Calculated properties

| Compound | System | Method | Remark | Isotropic ⁶⁹Ga hyperfine coupling a [MHz] | Axial ⁶⁹Ga hyperfine coupling b (A∥ = a + 2b) [MHz] |
|---|---|---|---|---|---|
| GaN (gallium mononitride) | B at the Ga position adjacent to Fe at the Ga position, charge +1, spin 3, about C1 symmetry, nucleus: Ga with 4 N at 1.95 to 1.96 Å, 3.23 Å from the atom with the most spin | PBEsol on HSE06 geometries | a state with opposed spins is lower; not HSE06's ground state; the isotropic part lacks core polarization | 8.56 | 1.07 |
| monoclinic gallia | Ca at the Ga position adjacent to Zn at the Ga position, charge -1, spin 1/2, on the Ga site with 4 O at a mean 1.84 Å and the Ga site with 6 O at a mean 2.00 Å, about C1 symmetry, nucleus: Ga with 4 O at 1.83 to 1.87 Å, 3.38 Å from the atom with the most spin | PBEsol on HSE06 geometries | the isotropic part lacks core polarization | -21.7 | 0.65 |